First-principles data

compound  symmetry  case  method  remark  result
scandium aluminum phosphide ScAlP  P2$_{1}$/c, #14  -  r2SCAN+rVV10  -  mass per unit volume 3.15 g/cm3; energy relative to competing phases 66 meV/atom; cohesive energy per atom 4.91 eV per atom; total DOS at the Fermi energy 0.21 per eV per atom
intermetallic TaNbOs$_{8}$  Pm, #6  -  r2SCAN  -  compression modulus 361 GPa
Cu$_{2}$Ge$_{2}$Te$_{3}$  P2$_{1}$, #4  -  r2SCAN+rVV10  -  ΔH$_{f}$ -0.06 eV per atom
Mn3Rh4Ge  R-3m  (21-31) surface  r2SCAN  -  specific surface energy 1.86 J/m²
nickel iron selenide NiFe$_{2}$Se$_{3}$  Cmme, #67  -  r2SCAN+rVV10  -  ΔH$_{f}$ -0.35 eV per atom
P$_{3}$N$_{5}$  Pnnm, #58  (010) surface  r2SCAN  may be polar  specific surface energy 1.05 J/m²
gallium germanide Ga$_{2}$Ge$_{7}$  P6$_{3}$/mmc, #194  -  r2SCAN  -  net magnetization 0.00 μB per atom
potassium nickel antimonide KNiSb  Cmcm, #63  -  r2SCAN  -  shear modulus μ 15 GPa; elastic modulus 37 GPa